Q: What does HSE06 at r2SCAN's lattice give for a nearest-neighbor B_C–S_C pair in 4H-SiC (No. 186) (4H host, defect charge 0, C1 with pseudo-Cs symmetry)?
A: The average distance between the defect B atom and 4 neighboring Si atoms is 1.902 Å.